Simulation summary

| Compound | Symmetry | System | Theory | Remark | Result |
|---|---|---|---|---|---|
| Ca2SCl2 | P-3m1 | - | TASK | doubtful | orientationally averaged effective hole mass (harmonic average) 1.209 m0 |
| CaSn3O4 | P-62c | - | r²SCAN+D3(BJ)-ATM | - | orientationally averaged effective hole mass (harmonic average) 1.201 m0 |
| Li2TaNbO4 | P-3m1 | 2 + 2 superlattice | PBEsol | - | orientationally averaged effective hole mass (harmonic average) 0.775 m0; Hill-averaged shear modulus GH 112.5 GPa; Hill Young's modulus EH 276.4 GPa; isotropic Poisson ratio (VRH) 0.228; polycrystalline P-wave velocity 6.417 km s⁻¹; isotropic aggregate VS 3.809 km s⁻¹ |
| VSn2I6 | C2/m | - | N12 | - | orientationally averaged effective hole mass (harmonic average) 1.147 m0; largest local magnetic moment (spin contribution) 2.587 Bohr magnetons |
| K4AuCl3 | Pm-3m | - | PBEsol | - | orientationally averaged effective hole mass (harmonic average) 3.623 m0; Hill-averaged shear modulus GH 8.59 GPa; Hill Young's modulus EH 21.96 GPa; C11 38.84 GPa; C12 5.33 GPa; C44 5.30 GPa |
| Cs2CdSeS | Ima2 | - | SCAN+rVV10 | - | orientationally averaged effective hole mass (harmonic average) 1.705 m0; mixing enthalpy with respect to Ibam Cs2CdS2 and Ibam Cs2CdSe2 3.420 meV/atom |
| HfSi4C5 | P3m1 | - | PBEsol+SOC | - | orientationally averaged effective hole mass (harmonic average) 0.705 m0 |
| Ge3S5Se | R3 | - | rVV10 | doubtful: the gap is so narrow that the bands may be inverted | orientationally averaged effective hole mass (harmonic average) 0.976 m0 |